Calculated properties

PBE0-D3(BJ) gives the gas-phase reaction Hf(NHtBu)4 → Hf(NHtBu)3 + NHtBu (remark: not checked against measurements) a bond dissociation enthalpy at 298 K of 400.4 kJ mol⁻¹ and a ΔS(298 K, 1 bar) for the reaction of 203 J/(mol K).
PBE0-D3(BJ) predicts that gaseous Fe(Me-amd)3 (Me-amd: N,N'-dimethylacetamidinato) (remark: a ground state's spin is unsure) has a shortest Fe-N distance, centre to ligand of 2.086 Å, a longest Fe–N distance from central atom to ligand of 2.092 Å, a partial charge on the central Fe from IAO population analysis of 1.72 e and a Q_Bader of the central Fe of 1.81 e.
DD-PBE0 gives a-In-Ga-Zn-O (In:Ga:Zn = 1:2:1) containing an F_i defect (site occupied as fluoride at defect charge -1, F lying 2.10 Å from one Ga and 2.23 and 2.26 Å from two In cations, electron chemical potential at the CBM, ½F2 reference state) (remark: a learned potential made the glass; not checked against measurements; one site in one model) a defect formation energy, q = -1 of -3.59 eV.
r²SCAN predicts that an O atom (bonded to 3 In and 1 Zn; 3.39 Å from the defect) at an O vacancy holding two H (charge 0; as two H on metals; the missing O was bonded to 4 In; nearest metals In at 2.3 Å, In at 2.6 Å, In at 2.6 Å, In at 2.8 Å and Zn at 3.0 Å) in amorphous In-Zn oxide (In:Zn = 1:2) (remark: such values missed their lab check; a learned potential made the glass) has a ¹⁷O quadrupole coupling constant (C_Q) of 2.31 MHz and an asymmetry η_Q of the quadrupole coupling tensor of 0.73.
HSE06-D3(BJ)//r2SCAN+rVV10 gives the reaction Hf* + 4 F* + 4 Hacac(g) → Hf vacancy + Hf(acac)4(g) + 4 HF(g) at a top Hf atom (originally bonded to 6 F) on HfF4(100) (1.52 nm² surface cell) (remark: r2SCAN+rVV10 missed its lab check on which materials etch) a net reaction energy per atom removed of 3.29 eV.
rev-vdW-DF2 gives W(110) with adsorbed CO2 and no other surface species or termination layer (molecular adsorbate, areal density 0.88 nm⁻²) (remark: at best metastable, as a reacted form is lower in r2SCAN+rVV10) a shortest bond from adsorbate C to surface W of 2.10 Å.
PBEsol on HSE06 geometries predicts that a N-on-Ga antisite defect (N_{Ga}) in wurtzite gallium nitride (charge -1, spin 1/2, about Cs symmetry, nucleus: Ga with 4 N at 1.85 to 1.97 Å, 3.65 Å from the atom with the most spin, mean of 2 alike) (remark: the isotropic part lacks core polarization) has an A_iso(⁶⁹Ga) of -12.7 MHz and a b(⁶⁹Ga) (axial hf term, A∥ = a + 2b) of -0.65 MHz.
RPBE gives LiTaO3 (R3c) (LiNbO3-type structure, in uniaxial strain normal to (11-20), lateral lattice held) a true tensile stress at 1.2% strain of 2.26 GPa, a true tensile stress at 3% strain of 5.17 GPa, a true tensile stress at 4.5% strain of 6.83 GPa, a true tensile stress at 6% strain of 7.42 GPa, a true tensile stress at 6.8% strain of 7.49 GPa and a true tensile stress at 7.5% strain of 7.38 GPa.
r2SCAN + one-dimensional multiphonon theory with HSE06 coupling gives Be on the C site (Be_{C}) in 4H-silicon carbide (at the k site of C, total magnetic moment 1 μ_B for q = -1 and 0 μ_B for q = -2) (remark: the same atoms are lower as another defect; such values missed their lab check badly, and real capture can be far faster) a σ_n (direct multiphonon, 300 K, q = -1) of 6.3e-20 cm².
ωB97X-D3(BJ) predicts that gaseous GaCl2(OH)⁺ (doublet, cation of: dichloro(hydroxo)gallium) has a Hirshfeld charge on Ga of 0.76 e, a least positive Hirshfeld partial charge among the chlorine atoms of 0.01 e, a most positive chlorine Hirshfeld atomic charge of 0.09 e, a Hirshfeld charge on the OH ligand of 0.14 e, a Hirshfeld spin density on Ga of 0.00 and a minimum Hirshfeld spin population on any Cl atom of 0.00.
r²SCAN predicts that an unsupported 2.2-nm-thick nanosheet with (111) faces, made of rhodium metal (No. 225) (d = 10 ML, current parallel to [10-1], T = 300 K) (remark: not checked against measurements; magnetic here, unlike the bulk, perhaps spuriously; functionals differ widely on its moments) has a Sharvin conductance per unit width with E_F shifted by -0.2 eV of 54.1 G₀/nm, a Sharvin conductance per unit width with E_F shifted by -0.1 eV of 53.6 G₀/nm, a Sharvin conductance per unit width with E_F shifted by +0.1 eV of 50.7 G₀/nm and a Sharvin conductance per unit width with E_F shifted by +0.2 eV of 50.1 G₀/nm.
r2SCAN+rVV10 on rescaled rev-vdW-DF2 geometries gives substitutional Pt at the Ti site 1.0 Å below the Si-terminated C54-TiSi2(111) surface (unit cell with a < b < c) (remark: the same calculation in rev-vdW-DF2 missed its lab check on pure metals; the clean surface is partly reconstructed) a Pt_Ti defect formation energy with chemical potentials from solid Pt and solid Ti of 0.27 eV and an energy of segregation from the corresponding site 4.7 Å deep to this site (negative if favorable) of -1.28 eV.
r2SCAN ΔSCF on r2SCAN+rVV10 geometries predicts that a C atom (bonded to 2 C and N) of intact adsorbed aniline on amorphous Al2O3 with 7.2 F atoms/nm² (areal coverage of 0.90 per square nanometer) (remark: not checked against measurements; one small patch, and a learned potential made the glass; the surface is metastable, as it has a lower form; a bond of the surface opens) has a ΔE_B(C 1s) relative to C bound to N and 2 C in aniline(g) of 0.90 eV, an initial-state part of the C 1s shift (relative to C bonded to N and 2 C in gaseous aniline) of 1.75 eV and a final-state (screening) part of the C 1s shift (relative to C bonded to N and 2 C in gaseous aniline) of -0.85 eV.
r²SCAN gives P on the O site (P_{O}) in B-niobium(V) oxide (4e Wyckoff site, 2 Nb neighbours, mean distance 1.93 Å) (remark: a lower state may be missing) an unpaired electron count at charge +7 of 0.0 and an unpaired electron count at charge -1 of 0.0.
ωB97M-V//ωB97X-D3(BJ) gives gaseous Ti(CF3)Cl3 (name: trichloro(trifluoromethyl)titanium) a fluorine 2p content of the orbital vacated by vertical electron removal of 38 %, a titanium 3d content of the orbital vacated by vertical electron removal of 24 %, a carbon 2p content of the orbital vacated by vertical electron removal of 20 %, a carbon 2s content of the orbital vacated by vertical electron removal of 9 %, a hole-orbital weight outside the occupied free-atom shells (vertical ionization) of 5 % and an RMS radius of the orbital vacated by vertical ionization of 1.5 Å.
rev-vdW-DF2 predicts that atomic H on the stepped Ir(211) surface (H coverage 1.4 atoms/nm², lowest-energy site) has a H height above the topmost atoms of the clean surface of 1.11 Å, a nearest H–Ir separation of 1.81 Å and a net charge on hydrogen (Bader partitioning) of -0.14 e.